gas-phase dissociative ionization e⁻ + Hacnac → CH3NHC(CH2)CHC(O)CH3 + H⁺ + 2 e⁻, parent molecule: 4-methylamino-3-penten-2-one by B2GP-PLYP-D3(BJ)//ωB97X-D3(BJ) (remark: this method's mean absolute error is over its lab check's limit) → thermochemical threshold energy at 0 K 17.43 eV
adsorbed SF₄ on unpassivated Ge(100) with a p(2×2) buckled-dimer reconstruction, molecularly adsorbed at 0.78 per nm² by r2SCAN+rVV10 (remark: at best metastable, as a reacted form is lower in r2SCAN+rVV10) → shortest bond from adsorbate S to surface Ge 2.80 Å, largest change in S-F bond length on adsorption 0.073 Å
B–O bond rupture in the monoanion [BF₂(OH)-OH]⁻ on reaction with HF in aqueous medium, dissociative reaction path, 1 M etchant, 3 added explicit waters by LC-ωPBE-D3(BJ)/SMD//B3LYP-D4 (remark: this method missed its lab check; rough, as its top isn't a saddle) → Gibbs energy barrier at 25 °C (largest rise from the reactants or any minimum reached first) 69.3 kJ/mol, log10 of the Eyring rate per bond in s⁻¹ (25 °C, 1 mol/L of etchant) 0.6
α-GaN, B_Ga–V_N, most stable configuration of each charge state by DD-r2SCAN (remark: its two charges lie on unlike sites or axes; not checked against measurements) → transition level above valence band (+3/+1) 0.91 eV, pressure coefficient of the transition level's height above the valence band (+3/+1) -38 meV/GPa, pressure coefficient of the transition level's depth below the conduction band (+3/+1) 76 meV/GPa
OH-terminated amorphous HfO₂ (6.7 OH nm⁻²), reaction O-[C4H12NSi]* + HfCpCl3 → O-Hf(C5H5)Cl2* + [C4H12NSi]Cl (HfCpCl3 = trichloro(cyclopentadienyl)hafnium) at a full inhibitor layer of bis(dimethylamino)dimethylsilane (bound by SiMe2(NMe2)2 + H* → SiC4H12N* + C2H7N; 1.7 per nm²), less one molecule per cell,, 10 Pa gas pressure, 1.19 nm² cell by transition-state theory on rev-vdW-DF2//r2SCAN+rVV10 (remark: not checked against measurements; one patch of a glass that a learned potential made; with estimated vibrations) → log10 of the net rate per site in s⁻¹, ignoring competing reactions (150 °C) -17.7, log10 of the net rate per site in s⁻¹, ignoring competing reactions (250 °C) -14.9, log10 of the net rate per site in s⁻¹, ignoring competing reactions (350 °C) -12.9
an extra Cu atom in amorphous Si3N4, charge +1, mean over cells by r2SCAN (remark: not checked against measurements; a learned potential made the glass; the guest binds to a flaw of the glass in some cells) → barrier to migrate 10 Å from its lowest site 2.55 eV
hydrolysis of the Si–C bond of Si(CH₃)₂(OH)-CH₃ (a low-k organosilicate cluster model) in aqueous solution, 3 further explicit waters, in pure water, dissociative path by r2SCAN-D4/SMD//B3LYP-D4 (remark: this method missed its lab check; no saddle was found, so a constrained structure stands in for it) → Gibbs energy of the second transition state relative to the separated reactants (Si-O forms and 3 H transfers, 25 °C) 109.7 kJ/mol
OH-terminated amorphous SiO₂ (4.1 OH nm⁻²), reaction [C5H9O2]* + Mo(CO)6 → [C5H9O2]Mo(CO)5* + CO at a full inhibitor layer of pivalic acid (bound by tBuCOOH + OH* → C5H9O2* + H2O; 2.8 per nm²), A = 1.45 nm² per cell by r2SCAN+rVV10 (remark: not checked against measurements; one patch of a glass that a learned potential made; the slab has a lower form) → transition-state energy (relative to the separated reactants) 0.92 eV, activation barrier (from the adsorbed state) 1.47 eV, reaction energy (from the separated reactants to the adsorbed products) 0.60 eV, reaction energy (from the separated reactants to the separated products) 0.55 eV
ZnO (P63mc) with Zr on 1.39% of the Zn sites (5.9×10²⁰ cm⁻³), periodic array of neutral dopants, at the undoped r2SCAN lattice, no spin-orbit coupling by LAK on r2SCAN geometries (remark: not checked against measurements) → Fermi level above the conduction band edge (undoped host with as many electrons in rigid bands) 1.181 eV, density of states at the Fermi level (undoped host with as many electrons in rigid bands) 2e+21 per eV per cm³
amorphous Si3N4 with 4.3 NH2 and 4.3 NH per nm², carrying the product of Mo(C6H6)2 → Mo(C6H6)* + C6H6, reaction Mo(C6H6)* + H2 → Mo(H2)* + C6H6 (with the co-reactant's H-H bond parted), 10 Pa gas pressure, 1.16 nm² cell by transition-state theory on rev-vdW-DF2//r2SCAN+rVV10 (remark: not checked against measurements; a higher saddle may lie on the way; a lower path may exist; a structure isn't fully relaxed; includes a rearrangement of the surface; its edge-sharing tetrahedra may be unusually reactive; its electronic state is in doubt; one patch of a glass that a learned potential made; the adsorbed molecule has a nearly broken bond; the adsorbed product is no minimum; the precursor's own reaction is doubtful; the products lie above the transition state; the saddle may be that of another motion; the slab has a lower form; with estimated vibrations) → log10 of the net rate per site in s⁻¹, ignoring competing reactions (150 °C) -21.8, log10 of the net rate per site in s⁻¹, ignoring competing reactions (250 °C) -17.2, log10 of the net rate per site in s⁻¹, ignoring competing reactions (350 °C) -14.1, log10 of the net rate per site in s⁻¹, ignoring competing reactions (450 °C) -11.9
NbSi₂(101̄2)-Si surface carrying an atomic Cl adlayer, in-plane cell area 1.53 nm² by RPBE//rev-vdW-DF2 (remark: not checked against measurements) → mean formation energy per adsorbate (0.7 per nm², against Cl2(g)) -1.93 eV, mean formation energy per adsorbate (2.6 per nm², against Cl2(g)) -1.92 eV, mean formation energy per adsorbate (3.9 per nm², against Cl2(g)) -1.87 eV, mean formation energy per adsorbate (5.2 per nm², against Cl2(g)) -1.87 eV
initially bare NiAl(110), after adsorbing 1.1 O per nm², 0.92 nm² cell by rev-vdW-DF2//r2SCAN+rVV10 (remark: r2SCAN+rVV10 missed its lab check on level shifts) → work function 4.96 eV, change in work function from the unmodified surface 0.07 eV